{"compound": "diamond-cubic Ge", "system": "Zn on a lattice site, charge -2, no free-carrier scattering", "method": "HSE06 (partly with r²SCAN force constants) + T-matrix and Boltzmann transport", "remark": "the same calculation in r2SCAN missed its lab check on dopants that give free carriers", "phononic thermal conductivity at 300 K with 1 × 10¹⁷ defects per cubic centimeter [W m⁻¹ K⁻¹]": 66.5, "phonon heat conductivity for 1 × 10¹⁸ defects per cubic centimetre at 300 K [W m⁻¹ K⁻¹]": 66.1, "phonon thermal conductivity at 300 K and a defect density of 1 × 10¹⁹ cm⁻³ [W m⁻¹ K⁻¹]": 63.3, "lattice thermal conductivity (LTC) with 1 × 10^20 defects/cm^3 at T = 300 K [W m⁻¹ K⁻¹]": 49.5, "phonon thermal conductivity at 300 K and a defect density of 1 × 10²¹ cm⁻³ [W m⁻¹ K⁻¹]": 25.9}
{"compound": "2L α-In2Se3 (AcBbA/BcCaB, tetrahedral sides inward)", "system": "at -4% biaxial strain, sites lettered from the bottom, anions in capitals", "method": "rev-vdW-DF2", "remark": "not checked against measurements; a layer's own planes slip at some shifts, so it may keep its form only by symmetry", "valence-band maximum (VBM) vs. vacuum above the slab [eV]": -6.180, "CBM vs. vacuum (top surface) [eV]": -5.763}
{"compound": "MoOCl4* → MoOCl3* + Cl* on Mo(321)", "method": "r²SCAN+rVV10//rev-vdW-DF2", "remark": "this method puts whole depositions too far uphill", "ΔE of reaction with adsorbates at infinite separation [eV]": -1.78}
{"compound": "indium gallium zinc oxide (InGaZnO4)", "space_group": "P2/m, monoclinic", "system": "Se dopant on an O site, with its cations ordered, on the O site with 2 Ga + 2 Zn neighbours at a mean 2.03 Å, net spin 1 μB at charge +3 and 0 μB at charge +2, in a metastable form at charge +3", "method": "HISS", "remark": "one charge is never the lowest (negative U); such values missed their lab check", "Franck–Condon relaxation energy in charge state +3 after a vertical transition from charge state +2 [eV]": 0.99, "dimensionless Huang–Rhys coupling constant S for the defect relaxing in charge state +3 from its charge +2 geometry": 45, "effective vibrational quantum ħΩ at charge +3 along the generalized coordinate Q between charge states +3 and +2 [meV]": 18, "Franck–Condon relaxation energy in charge state +2 after a vertical transition from charge state +3 [eV]": 1.47, "dimensionless Huang–Rhys coupling constant S for the defect relaxing in charge state +2 from its charge +3 geometry": 66, "effective vibrational quantum ħΩ at charge +2 along the generalized coordinate Q between charge states +3 and +2 [meV]": 19}
{"compound": "reaction MoH* → Mo* + H* on Mo/N-terminated β-Mo2N(001)", "method": "optB88-vdW//rev-vdW-DF2", "remark": "the same calculation in rev-vdW-DF2 missed its lab check", "ETS − EIS, with the adsorbed reactant as initial state [eV]": 0.37}
{"compound": "Ta vacancy on Si-terminated C40 TaSi2(10-12)", "system": "ideal cut, lowest-energy termination", "method": "RPBE", "remark": "not checked against measurements; uses lower magnetic states in which it wasn't relaxed; this ideal face wouldn't be stable in equilibrium", "effective formation energy at 300 °C relative to the stoichiometric bulk crystal [eV]": 1.18}
{"compound": "amorphous Ga2O3", "system": "Ga atom (neighbours O at 1.90, 1.94, 1.95, 1.97, 1.99 and 2.21 Å; nearest metal Ga at 2.94 Å; 4.88 Å from the defect) at an O vacancy (charge +1; the missing O was bonded to 3 Ga; nearest metals Ga at 1.9 Å, Ga at 2.0 Å, Ga at 2.2 Å, Ga at 3.1 Å and Ga at 3.3 Å)", "method": "HSE06 on r²SCAN geometries", "remark": "not checked against measurements; a learned potential made the glass; this method's Ga and In couplings were 30 to 70% too small in two measured radicals; the isotropic part lacks core polarization; this form is never the stable one in HSE06", "A_iso(⁶⁹Ga) [MHz]": 50.0, "⁶⁹Ga hyperfine tensor eigenvalue closest to zero [MHz]": 48.1, "gallium-69 principal hyperfine parameter A of intermediate magnitude [MHz]": 48.4, "principal value of A(⁶⁹Ga) with the largest magnitude [MHz]": 53.6}
{"compound": "bulk fluorite-type NiSi2", "system": "stress-free", "method": "r²SCAN+rVV10", "remark": "not checked against measurements", "lattice constant a [Å]": 5.373}